Calculated properties

[HSE06 hybrid DFT] tetragonal Cs4Sr4AsPBi2 [I4mm] (remark: doubtful: it includes the strain energy of another functional's geometry): mixing enthalpy with respect to P4mm Cs2Sr2AsBi and P4mm Cs2Sr2PBi = -0.251 meV atom⁻¹